First-principles data

Compound, Space group, Case, Functional, Result
SrH2, Fm-3m, -, GGA-PBE, shear modulus (Hill average) 25.82 GPa; Young's modulus (Hill average) 62.37 GPa; elastic constant C11 70.69 GPa; elastic constant C12 17.99 GPa; elastic constant C44 25.48 GPa; Poisson's ratio (Hill average) 0.208
AuPt, Cmme, 4/4 SL, GGA-PBEsol, volume 16.1 Å³/atom
Br3Cl3Cs2Pb2, R-3m, 1/1 SL, PET-OMat-S (machine-learned potential), shear modulus (Hill average) 8.41 GPa; Young's modulus (Hill average) 22.12 GPa
GaSe, -, "two-dimensional (2D) nanosheet, bilayer, 0° twist, Se atop Se", PBE+D3(BJ), electron affinity 3.92 eV